Computed values

NaLi2Al3Sb2Te2Br2 [P-4m2, No. 115] / r2SCAN+rVV10 / bulk modulus: 31 GPa
TaNi4Pb [F-43m, No. 216] / r2SCAN / bulk modulus: 197 GPa
VMnCoIr5 [P4/mmm, No. 123] / r2SCAN / bulk modulus: 278 GPa
Nd3CuO6 [C2/m] / r2SCAN / bulk modulus: 131 GPa